At the HSE06 level, an interstitially incorporated N2 molecule in amorphous gallium-zinc oxide (Ga:Zn molar ratio of 2:1) (Fermi level at the CBM, referenced to gas-phase N2) (remark: a learned potential made the glass; not checked against measurements; without dispersion) shows a standard deviation of the formation energy across sites adjacent to voids in charge state 0 of 0.37 eV.

At the HSE06 level, one extra water molecule, undissociated or as two hydroxyl groups, in amorphous Ga-Zn oxide with Ga:Zn = 1:2 (relative to water vapour, EF at the CBM) (remark: a learned potential made the glass; not checked against measurements, and a related check on crystals missed; without dispersion) shows a formation-energy standard deviation over sites beside voids, charge 0, dissociated as 2 OH of 0.36 eV and a σ(E_f) over sites next to voids, molecular form, q = 0 of 0.27 eV.